Simulation summary

At the r2SCAN molecular dynamics level, the recoil ejection of H from the surface of initially clean asymmetric-dimer Si(100)-p(2×2) with HF added to a coverage of 3.4 × 10¹⁴ cm⁻² (T = 0 K, cell area A = 1.18 nm², E$_{recoil}$ = 3.698 eV, outward and ⊥ surface, H bound to 1 surface Si, height −0.08 Å relative to the topmost atom, single trajectory) shows a hydrogen height increase Δh at 2.14 fs of 0.53 Å, a hydrogen height increase Δh at 4.97 fs of 1.05 Å, a hydrogen height increase Δh at 9.25 fs of 1.56 Å and a hydrogen height increase Δh at 15.4 fs of 2.05 Å.